| Crystal | Symmetry | System | Theory | Result |
|---|---|---|---|---|
| Al2Ir | P4/mmm, no. 123 | - | PET-OMAD-S (machine-learned potential) | average volume per atom 16.9 Å³/atom |
| CuRuTi2 | P4/mmm, no. 123 | - | r²SCAN | formation energy -0.44 eV/atom |
| Zn2STe | R3m | +0.75% biaxial strain in the (0001) plane | PBEsol | arithmetic mean of the Voigt and Reuss shear moduli 27.25 GPa; Young's modulus E in the Hill approximation 70.69 GPa; elastic modulus C11 98.60 GPa; elastic modulus C12 37.02 GPa; elastic modulus C13 34.75 GPa |
| ordered AlP0.25Sb0.75 | R3m, no. 160 | - | LDA | theoretical band gap E_g 0.22 eV |